- InGaZnO4 (P2/m), Sc on Ga's site, Ga and Zn ordered in rows, charge 0, atom: Ga with 5 O at 1.87 to 2.18 Å, 3.3 Å from the defect: r²SCAN ΔSCF (remark: such values missed their lab check, which had only other elements) core-level Ga 2p binding-energy shift (relative to the perfect crystal) -0.07 eV, initial-state part of the Ga 2p shift (relative to the perfect crystal) -0.06 eV, final-state (screening) part of the Ga 2p shift (relative to the perfect crystal) -0.01 eV